Simulation summary

According to r2SCAN+U, NiV2O6 in P-1 has an interstitial lithium storage capacity of 68 mAh/g.
At the r2SCAN+U level, NiFe2Si2O8 in P2_1/c (element: Li) shows an interstitial lithium storage capacity of 74 mAh/g.
According to r2SCAN+U, NiTi(PO4)2 in Pnnm has an interstitial lithium storage capacity of 88 mAh/g.